Calculated properties

Ca3InO2 [P63/mmc] was studied in r²SCAN, for the best-conducting or the mean polarisation, where its photon energy at which the imaginary part of the interband dielectric function reaches 1 (highest-conductivity polarization or polarization average) equals 0.83 eV.